First-principles data

InGa3Te2Se2 in Cm, under uniaxial strain of -1% in the [010] direction / HSE06+D3 / theoretical direct band gap 1.076 eV / elastic strain energy 0.730 meV atom⁻¹ / tension-positive uniaxial stress -0.707 GPa
Ba3NbFe2S9 (barium niobium iron sulfide) in P-3m1, at a pressure of 0.5 GPa / DFT (PBEsol) / near-Fermi-level density of states (DOS, window half-width ≈ 0.4 eV) 0.556 states/eV per atom / spin polarization ratio near the Fermi energy -31.65 % / max. atomic spin moment m_s 2.624 Bohr magnetons
Ni5Ge2Si3 in P2/m / DFT (PBEsol) / ΔH_f -0.31 eV atom⁻¹
β-KrF2, at a pressure of 2 GPa / HSE06+D3 / theoretical direct band gap 5.312 eV / harmonic mean of the directional hole effective masses 1.857 mₑ
RaMoF6 in R-3m, +2% biaxial strain in the (11-20) plane / hybrid DFT (HSE06) / magnetization M 0.25 μB per atom
V6C3O in R3 / WC / near-Fermi-level density of states (DOS, window half-width ≈ 0.2 eV) 0.530 states/eV per atom
TiSn3SSe7 in Pm, -0.8% isotropic strain within the (001) plane / rev-vdW-DF2 / volume 24.6 Å^3/atom
Ag4Au5Pd intermetallic in P2/m / WC / near-Fermi-level density of states (DOS, window half-width ≈ 0.2 eV) 0.315 states/eV per atom